First-principles data

## Fe7Al in I4/mmm
DFT (r2SCAN) results
net spin moment: 2.2 Bohr magnetons per atom

## Mg2Ni7 in C2/m
DFT-PBEsol results
enthalpy of formation: -0.1 eV per atom

## In2GeS in I-42d, (101) surface
r²SCAN+rVV10 results
specific surface energy: 0.7 J m⁻²

## LiBO2 in I-42d
the RPA on formation and cohesion (on r²SCAN's orbitals) results
RPA cohesive energy: 5.59 eV per atom
ΔEf^RPA: -2.61 eV per atom
lab value: LiBO2 (P21/c): formation enthalpy = -1032.2 kJ/mol (298.15 K)

## Li4Fe3GaO8 in R-3m
hybrid DFT (HSE06) results
elastic modulus E at the HSE06 level: 197 GPa
shear modulus: 78.3 GPa
B (HSE06): 135 GPa

## AsTeSe2 in P1
HSE06, on optB86b-vdW's cells results
HSE06 bandgap shift ΔEg for +1% in-plane strain: -19 meV

## Cu2Au5 in C2/c
DFT (r2SCAN) results
enthalpy of formation: 0.0 eV per atom

## RbAg3Te2 in C2/m
DFT (r2SCAN) results
density: 6.33 g/cc
decomposition energy (negative if stable): -18 meV atom⁻¹
cohesive energy: 2.79 eV per atom

## CoO2 in C2/m
r²SCAN+U+rVV10 results
largest atomic magnetic moment: 0.86 μ_B
magnetic polarization J: 0.00 T
energy change from FM to the most stable non-FM ordering: -11 meV per magnetic atom

## DyAgSn in P6_3mc
DFT (r2SCAN) results
enthalpy of formation: -0.7 eV per atom

## chalcopyrite magnesium silicon arsenide, nonmagnetic calculation
r²SCAN+rVV10 results
enthalpy of formation: -0.4 eV per atom

## YMn2Co4Ge6 in Cmmm
DFT (r2SCAN) results
bulk modulus: 128 GPa

## Ga3AlO6 in R-3
DFT (r2SCAN) results
density: 5.90 g/cc
decomposition energy (negative if stable): 21 meV atom⁻¹
cohesive energy: 5.29 eV per atom

## A15 V3Ge in Pm-3n, (111) surface
DFT (r2SCAN) results
specific surface energy: 2.4 J m⁻²

## Al2CS in P-3m1
DFT (r2SCAN) results
volume: 16 Å^3/atom

## SiAs4Se8(110) slab in F-43m
r²SCAN+rVV10 results
remark: perhaps lowered by a distortion
specific surface energy: 0.3 J m⁻²

## Ni15Cu4Ga in P4/mmm
DFT (r2SCAN) results
enthalpy of formation: 0.0 eV per atom

## Rb2LiVS4 in Fddd
r²SCAN+rVV10 results
density: 2.73 g/cc
decomposition energy (negative if stable): -20 meV atom⁻¹
cohesive energy: 3.95 eV per atom

## SrDy2O4(100) slab in Pnma
DFT (r2SCAN) results
specific surface energy: 1.2 J m⁻²

## D8₈ Mn5Si3
PBEsol+DMFT at 600 K with a fixed double counting, paramagnetic results
paramagnetic DMFT band gap: 0.0 eV
largest instantaneous local magnetic moment along one axis from DMFT: 3.04 μ_B
long-time local moment from DMFT: 2.63 μ_B
lab value: band gap = 0 eV (metallic, no gap)

## NiAs-type PtBi in P63/mmc
the RPA on formation and cohesion (on r²SCAN's orbitals) results
RPA cohesive energy: 4.32 eV per atom
ΔEf^RPA: -0.273 eV per atom

## Sc3Au4Zn2 in I4/mmm
DFT (r2SCAN) results
density: 10.88 g/cc
decomposition energy (negative if stable): 39 meV atom⁻¹
cohesive energy: 3.89 eV per atom
N(EF): 0.22 per eV per atom

## Dy2Mo2O7 pyrochlore, j: 0.2, double counting: following, bands: pbesol, kelvin: 600
PBEsol+DMFT at 600 K with J = 0.2 eV results
remark: 4f levels left out
magnetic-ion contribution to the states at the poorer edge of the DMFT gap (0 if there is no gap or a wide band sets it): 0.00 %

## Zn3BeTe4 in P-43m
DFT (r2SCAN) results
density: 5.50 g/cc
decomposition energy (negative if stable): 12 meV atom⁻¹
cohesive energy: 2.69 eV per atom

## Sr3Ga2O6(110) slab in I4/mmm
r²SCAN+rVV10 results
specific surface energy: 1.2 J m⁻²

## Ti6Ga2N(10-10) slab in P-3m1
DFT (r2SCAN) results
work function φ: 4.2 eV

## Ac2Ge2Te in Cmmm
r²SCAN+rVV10 results
shear modulus: 20 GPa
tensile modulus: 54 GPa

## MgHg2Se3 in Imm2
r²SCAN+rVV10 results
density: 6.56 g/cc
decomposition energy (negative if stable): 36 meV atom⁻¹
cohesive energy: 2.52 eV per atom

## Ta4Fe3 in P6/mmm
r²SCAN with spin-orbit coupling in second variation results
μ_orb of the most magnetic atom (r2SCAN): 0.073 μ_B

## Na2ZrBr6 in R-3
r²SCAN+rVV10 results
shear modulus: 8 GPa
tensile modulus: 21 GPa

## Er2Cu(SeO4)2(TeO3)2 in P-1
r²SCAN+U results
remark: 4f moments left out
net spin moment: 0.0 Bohr magnetons per atom

## YPt5Al2 in I4/mmm
DFT (r2SCAN) results
density: 14.70 g/cc
decomposition energy (negative if stable): -43 meV atom⁻¹
cohesive energy: 6.10 eV per atom
N(EF): 0.19 per eV per atom